## Co5Pd (Cmmm)
DFT (r2SCAN) results
resistivity times mean free path along worst axis: 8.21 ×10⁻¹⁶ Ω m²
spin polarisation of current: 48 %

## Sc2PdGa8 (P4/mmm)
DFT (r2SCAN) results
resistivity times mean free path along worst axis: 23.0 ×10⁻¹⁶ Ω m²

## Ag3MnI2F6 (C2/m)
r²SCAN+U results
resistivity times mean free path along worst axis: 108 ×10⁻¹⁶ Ω m²
spin polarisation of current: 14 %

## Y2ZnGa (P4/mmm)
DFT (r2SCAN) results
resistivity times mean free path along worst axis: 23.2 ×10⁻¹⁶ Ω m²

## Na2PuSnS4 (P2/m)
DFT (r2SCAN) results
resistivity times mean free path along worst axis: 461 ×10⁻¹⁶ Ω m²

## BaMg2GaGe (I4mm)
DFT (r2SCAN) results
resistivity times mean free path along worst axis: 37.3 ×10⁻¹⁶ Ω m²

## Sr8RhCu2 (C2/m)
r²SCAN+rVV10 results
resistivity times mean free path along worst axis: 56.6 ×10⁻¹⁶ Ω m²
spin polarisation of current: -25 %

## Hf5CuPb3 (P6_3/mcm)
DFT (r2SCAN) results
resistivity times mean free path along worst axis: 39.3 ×10⁻¹⁶ Ω m²

## La6GeAs2S3 (C2/m)
r²SCAN+rVV10 results
resistivity times mean free path along worst axis: 27.5 ×10⁻¹⁶ Ω m²

## Cu2NiSi (I-4m2)
DFT (r2SCAN) results
resistivity times mean free path along worst axis: 7.37 ×10⁻¹⁶ Ω m²

## Pd8SnSb2 (Cm)
DFT (r2SCAN) results
resistivity times mean free path along worst axis: 24.5 ×10⁻¹⁶ Ω m²

## Ta2Mn3Sn (P6_3/mmc)
DFT (r2SCAN) results
resistivity times mean free path along worst axis: 39.7 ×10⁻¹⁶ Ω m²

## YTa3C4 (Cmmm)
DFT (r2SCAN) results
resistivity times mean free path along worst axis: 14.0 ×10⁻¹⁶ Ω m²

## TaMoRhPt (Pmmm)
DFT (r2SCAN) results
resistivity times mean free path along worst axis: 10.2 ×10⁻¹⁶ Ω m²

## VW2Ru9 (P4/mmm)
DFT (r2SCAN) results
resistivity times mean free path along worst axis: 7.15 ×10⁻¹⁶ Ω m²

## ScZrFe2Ge2C (Cm)
DFT (r2SCAN) results
resistivity times mean free path along worst axis: 33.4 ×10⁻¹⁶ Ω m²